formula  space group  case  theory  computed band gap [eV]  measured
NaCuO  I4/mmm, No. 139  -  PBE0  3.4  -
tetragonal zirconium oxide  -  -2.25% [110] uniaxial strain, lateral dimensions fixed  SCAN  4.7  unstrained ZrO2 (tetragonal, P42/nmc): band gap = 5.8 eV